Calculated properties

TiRhIr4 (Cmmm) / r²SCAN / CIELAB lightness L*: 85 / a* value: 1 / color parameter b*: 0.00 / CIE 1976 a,b chroma: 1
orthorhombic InAu₅Sc₆ (Immm, no. 71) / r²SCAN / CIELAB lightness L*: 67 / a* value: 7 / color parameter b*: 0.00 / CIE 1976 a,b chroma: 7
monoclinic AlZn₃Ni₂La₂ (Cm, no. 8) / r²SCAN / CIELAB lightness L*: 80 / a* value: -1 / color parameter b*: -1 / CIE 1976 a,b chroma: 2
monoclinic PbInBa₂P (P2₁/m, no. 11) / r²SCAN+rVV10 / CIELAB lightness L*: 69 / a* value: 2 / color parameter b*: 3 / CIE 1976 a,b chroma: 4
trigonal Ta₂CuS₄ (P3m1, no. 156) / r²SCAN+rVV10 / CIELAB lightness L*: 65 / a* value: 1 / color parameter b*: 2 / CIE 1976 a,b chroma: 2
Ba2Ag4Zn3Sn (P-4m2) / r²SCAN / CIELAB lightness L*: 88 / a* value: -2 / color parameter b*: 2 / CIE 1976 a,b chroma: 3
tetragonal AlCuPd₂ (P4/mmm, no. 123) / r²SCAN / CIELAB lightness L*: 83 / a* value: 0.00 / color parameter b*: 4 / CIE 1976 a,b chroma: 4
tetragonal Zn₅Mn₄ (I4/mmm, no. 139) / r²SCAN / CIELAB lightness L*: 77 / a* value: 2 / color parameter b*: -1 / CIE 1976 a,b chroma: 2
monoclinic Hg₂K₂Rb₂O (C2/m, no. 12) / r²SCAN / CIELAB lightness L*: 57 / a* value: 7 / color parameter b*: 8 / CIE 1976 a,b chroma: 10
AsTe (Fm-3m) / r²SCAN+rVV10 / CIELAB lightness L*: 98 / a* value: 1 / color parameter b*: 0.00 / CIE 1976 a,b chroma: 1
monoclinic Ag₃Mg₉La (C2/m, no. 12) / r²SCAN / CIELAB lightness L*: 88 / a* value: 0.00 / color parameter b*: 5 / CIE 1976 a,b chroma: 5
tetragonal CrIr₂Ge (I4/mmm, no. 139) / r²SCAN / CIELAB lightness L*: 81 / a* value: 2 / color parameter b*: -3 / CIE 1976 a,b chroma: 3
tetragonal RhNa₂P₂ (P4/mbm, no. 127) / r²SCAN / CIELAB lightness L*: 61 / a* value: -1 / color parameter b*: 0.00 / CIE 1976 a,b chroma: 1
cubic InAuCuY (F4̄3m, no. 216) / r²SCAN / CIELAB lightness L*: 85 / a* value: -1 / color parameter b*: 14 / CIE 1976 a,b chroma: 14
tetragonal GaPd₃Sr₂Ge₄ (P4̄m2, no. 115) / r²SCAN / CIELAB lightness L*: 80 / a* value: -1 / color parameter b*: 12 / CIE 1976 a,b chroma: 12
hexagonal Sn₂InPt₂ (P6₃/mmc, no. 194) / r²SCAN / CIELAB lightness L*: 79 / a* value: 0.00 / color parameter b*: -4 / CIE 1976 a,b chroma: 4
rhombohedral AlFeMnCr (R3m, no. 160) / r²SCAN / CIELAB lightness L*: 80 / a* value: -2 / color parameter b*: 4 / CIE 1976 a,b chroma: 4
orthorhombic Ir₂RuV (Ama2, no. 40) / r²SCAN / CIELAB lightness L*: 85 / a* value: -1 / color parameter b*: -4 / CIE 1976 a,b chroma: 4
orthorhombic SnMgCa (Pnma, no. 62) / r²SCAN / CIELAB lightness L*: 81 / a* value: -5 / color parameter b*: 0.00 / CIE 1976 a,b chroma: 5
tetragonal SnZnZr₄ (P4/mcc, no. 124) / r²SCAN / CIELAB lightness L*: 77 / a* value: -1 / color parameter b*: 5 / CIE 1976 a,b chroma: 6
hexagonal Fe₃W₄ (P6/mmm, no. 191) / r²SCAN / CIELAB lightness L*: 82 / a* value: 2 / color parameter b*: 1 / CIE 1976 a,b chroma: 2
DyNi4As2 (P42/mnm) / r²SCAN / CIELAB lightness L*: 75 / a* value: 3 / color parameter b*: 5 / CIE 1976 a,b chroma: 6
orthorhombic Ga₅Rh₂Y (Immm, no. 71) / r²SCAN / CIELAB lightness L*: 78 / a* value: 0.00 / color parameter b*: 0.00 / CIE 1976 a,b chroma: 0.00
cubic CuRuNiGe (F4̄3m, no. 216) / r²SCAN / CIELAB lightness L*: 76 / a* value: 0.00 / color parameter b*: 5 / CIE 1976 a,b chroma: 5